harmonic transition-state theory on optB88-vdW//rev-vdW-DF2 gives CH$_3$C(C)CHC(CH$_3$)CH$_2$O* dissociation to CH$_3$C(C)CHC(CH$_3$)CHO* + H* at the (10$\bar{1}$1) surface of ruthenium (remark: the same calculation in rev-vdW-DF2 missed its lab check on barriers) a log10(k$_f$/s⁻¹) at 200 °C of 7.8, a log10(k$_f$/s⁻¹) at 300 °C of 8.8, a log10(k$_f$/s⁻¹) at 400 °C of 9.5 and a log10 of the reverse rate constant in s⁻¹ at 300 °C, per site at unit coverages of 1.3.
harmonic transition-state theory on RPBE//rev-vdW-DF2 predicts that the reaction Rh(CH2CHCH2)(CO)* → Rh(CO)* + CH2CHCH2* on Rh(211) (remark: no saddle, and the path may rise further) has a log10(k$_f$/s⁻¹) at 200 °C of 12.6, a log10(k$_f$/s⁻¹) at 300 °C of 12.6, a log10(k$_f$/s⁻¹) at 400 °C of 12.6 and a log10 of the reverse rate constant in s⁻¹ at 300 °C, per site at unit coverages of 9.9.
harmonic transition-state theory on rev-vdW-DF2 gives the splitting of adsorbed H$_2$ into 2 adsorbed hydrogen atoms on the molybdenum (110) surface carrying 2.9 (CH$_3$)$_3$CN species per square nanometer (1.75 nm² cell) (remark: this method missed its lab check on clean surfaces' barriers; an adsorbed state may be short-lived; it may split as it lands) a log10(k$_f$/s⁻¹) at 200 °C of 12.9, a log10(k$_f$/s⁻¹) at 300 °C of 12.9 and a log10(k$_f$/s⁻¹) at 400 °C of 12.9.
harmonic transition-state theory on RPBE//rev-vdW-DF2 predicts that the reaction SiFI* → SiF* + I* on Si-terminated TaSi2(10-12) has a log10(k$_f$/s⁻¹) at 200 °C of 11.1, a log10(k$_f$/s⁻¹) at 300 °C of 11.4 and a log10(k$_f$/s⁻¹) at 400 °C of 11.6.
harmonic transition-state theory on RPBE//rev-vdW-DF2 gives CH3C(O)CHCCHC* → CH2C(O)CHCCHC* + H* on Ir(111) a log10(k$_f$/s⁻¹) at 200 °C of 1.5, a log10(k$_f$/s⁻¹) at 300 °C of 3.4, a log10(k$_f$/s⁻¹) at 400 °C of 4.7 and a log10 of the reverse rate constant in s⁻¹ at 300 °C, per site at unit coverages of 5.1.
harmonic transition-state theory on optB88-vdW//rev-vdW-DF2 predicts that CH$_3$C* -> CH$_3$* + C* at the Si-terminated tetragonal MoSi$_2$ (112) surface (remark: the same calculation in rev-vdW-DF2 missed its lab check on barriers) has a log10(k$_f$/s⁻¹) at 200 °C of -11.1, a log10(k$_f$/s⁻¹) at 300 °C of -6.8 and a log10(k$_f$/s⁻¹) at 400 °C of -3.7.
harmonic transition-state theory on RPBE//rev-vdW-DF2 predicts that the dissociation of SiCl$_3$N(C(CH$_3$)(NCH$_3$))(CH$_3$)* into SiCl$_2$N(C(CH$_3$)(NCH$_3$))(CH$_3$)* and Cl* on Si-terminated NiSi$_2$(111) (remark: a lower, chelated state may have been missed; the saddle is mainly another motion than the bond's breaking; the reactant is unbound in this method, so this means little) has a log10(k$_f$/s⁻¹) at 200 °C of 7.5, a log10(k$_f$/s⁻¹) at 300 °C of 8.4 and a log10(k$_f$/s⁻¹) at 400 °C of 8.9.
harmonic transition-state theory on RPBE//rev-vdW-DF2 gives the dissociation of adsorbed CH$_3$OH into adsorbed CH$_3$ and OH on the Si-terminated CoSi$_2$(111) surface a log10(k$_f$/s⁻¹) at 200 °C of 4.0, a log10(k$_f$/s⁻¹) at 300 °C of 5.8, a log10(k$_f$/s⁻¹) at 400 °C of 7.1, a log10 of the reverse rate constant in s⁻¹ at 300 °C, per site at unit coverages of -5.2 and a log10 of the reactive uptake coefficient per gas-surface collision at T = 300 °C of -10.3.